Simulation summary

r2SCAN+U predicts that calcium manganese oxide (CaMn2O4) (space group Pnma) has an electron m* (∥ a) of 1.2 m_e and an electron effective mass along the b axis of 1.5 m_e.

r2SCAN+U predicts that KFe(SeO4)2 (space group C2/m) has an electron m* (∥ a) of 4.4 m_e and an electron effective mass along the b axis of 10 m_e.

r2SCAN gives potassium copper iron sulfide (KCuFeS2) (space group I-4m2) an ab-plane effective electron mass of 1.1 m_e and a me* along c of 1.0 m_e.

r2SCAN predicts that copper gold niobium sulfide (CuAuNb2S4) (space group P-3m1) has an ab-plane effective electron mass of 0.36 m_e and a me* along c of 0.22 m_e.

r2SCAN predicts that hafnium platinum aluminum antimonide (Hf2Pt2AlSb) (space group I-42d) has an ab-plane effective electron mass of 0.72 m_e and a me* along c of 1.0 m_e.

r2SCAN predicts that ilmenite-type NaBiO3 has an ab-plane effective electron mass of 0.37 m_e and a me* along c of 0.52 m_e.

r2SCAN+rVV10 predicts that CsTiPo2 (space group C2/c) has a me* along c of 0.54 m_e.

r2SCAN+rVV10 predicts that sodium gallium hafnium chloride (NaGaHfCl6) (space group P-31c) has an ab-plane effective electron mass of 1.3 m_e and a me* along c of 1.0 m_e.

r2SCAN+rVV10 predicts that NdH2Br (space group R-3m) has an ab-plane effective electron mass of 0.71 m_e and a me* along c of 1.3 m_e.

r2SCAN+rVV10 predicts that Hg4GeS6 (space group Cc) has an electron effective mass me* at 3° to [10−1] of 0.10 m_e, an electron effective mass me* at 3° to [101] of 0.13 m_e and an electron effective mass along the b axis of 0.14 m_e.

r2SCAN+U predicts that BaMnP2O7 (space group P-1) has a conduction-band effective mass 36° off the bc-plane normal of 0.54 m_e, an electron effective mass me* (37° off the b-axis) of 0.54 m_e and an electron effective mass along a direction 10° from the reciprocal axis c* of 0.66 m_e.

r2SCAN+rVV10 gives KAgClF (space group P6_3mc) an ab-plane effective electron mass of 0.38 m_e and a me* along c of 0.59 m_e.

r2SCAN+rVV10 predicts that BiSbO3 (space group R-3) has an ab-plane effective electron mass of 1.2 m_e and a me* along c of 0.69 m_e.

r2SCAN+U+rVV10 predicts that magnesium vanadium bromide (MgVBr4) (space group P2/m) has an electron effective mass along the b axis of 2.1 m_e, a conduction-band effective mass at 14° from the c axis of 18 m_e and a conduction-band effective mass 14° off the bc-plane normal of 27 m_e.

r2SCAN predicts that RaZn(CO3)F2 (space group P63/m) has an ab-plane effective electron mass of 0.47 m_e and a me* along c of 0.57 m_e.

r2SCAN+rVV10 predicts that rubidium cadmium ruthenium chloride (RbCdRuCl6) (space group C2) has a me* along c of 8.4 m_e and an electron effective mass along the b axis of 29 m_e.

r2SCAN+U predicts that lithium lead vanadium chloride (Li2PbVCl6) (space group R3) has an ab-plane effective electron mass of 2.1 m_e and a me* along c of 2.2 m_e.

r2SCAN+U predicts that NaCeMnWO6 (space group R3m) has an ab-plane effective electron mass of 4.8 m_e and a me* along c of 10 m_e.

r2SCAN+U gives titanium vanadium molybdenum oxide (TiVMo2O6) (space group R3) an ab-plane effective electron mass of 8.7 m_e and a me* along c of 9.8 m_e.

r2SCAN predicts that LiCuTe (space group P4/nmm) has an ab-plane effective electron mass of 0.29 m_e and a me* along c of 0.28 m_e.

r2SCAN predicts that RbBe2PH2 (space group Cmcm) has an electron m* (∥ a) of 0.39 m_e, an electron effective mass along the b axis of 0.71 m_e and a me* along c of 0.78 m_e.

r2SCAN predicts that NaGaPH (space group P3m1) has an ab-plane effective electron mass of 0.27 m_e and a me* along c of 0.55 m_e.

r2SCAN+rVV10 gives rubidium thallium neptunium sulfide (Rb3TlNp3S8) (space group R-3m) an ab-plane effective electron mass of 13 m_e.

r2SCAN+rVV10 predicts that VPS4 (space group C2/m) has an electron m* (∥ a) of 4.1 m_e, an electron effective mass along the b axis of 7.0 m_e and a me* along c of 39 m_e.

r2SCAN+rVV10 predicts that C18H17IO3 (space group P21) has an electron effective mass along the b axis of 10 m_e, a conduction-band effective mass 12° off the bc-plane normal of 16 m_e and a conduction-band effective mass at 12° from the c axis of 42 m_e.

r2SCAN gives Mn(BH4)2 (space group I4_1/acd) an ab-plane effective electron mass of 13 m_e and a me* along c of 4.7 m_e.

r2SCAN+rVV10 predicts that Cs2ZnGeS4 (space group Fddd) has a me* along c of 0.54 m_e, an electron m* (∥ a) of 0.60 m_e and an electron effective mass along the b axis of 0.61 m_e.

r2SCAN+rVV10 gives potassium sodium zinc sulfide (KNaZnS2) (space group C2/c) an electron effective mass along [10−1] of 0.28 m_e, an electron effective mass along the b axis of 0.30 m_e and an electron effective mass me* at 17° to [101] of 0.32 m_e.

r2SCAN predicts that SrBi6V4O20 (space group P-1) has an electron effective mass me* at 14° to [10−1] of 1.7 m_e, an electron effective mass me* (16° off the b-axis) of 5.5 m_e and a conduction-band effective mass 23° off the bc-plane normal of 6.8 m_e.

r2SCAN gives silver technetium fluoride (AgTcF5) (space group C2/c) a me* along c of 0.52 m_e, a me* (⊥ bc) of 24 m_e and an electron effective mass along the b axis of 41 m_e.

r2SCAN+rVV10 gives C7H3NF2 (space group P-1) an electron effective mass me* at 14° to [011] of 1.5 m_e, a conduction-band effective mass 19° off the bc-plane normal of 6.0 m_e and an electron effective mass me* at 13° to [01−1] of 9.8 m_e.

r2SCAN+rVV10 predicts that cesium sodium bromide (Cs5NaBr6) (space group C2/m) has an electron effective mass me* at 15° to [101] of 0.39 m_e, an electron effective mass me* at 14° to [10−1] of 0.40 m_e and an electron effective mass along the b axis of 0.41 m_e.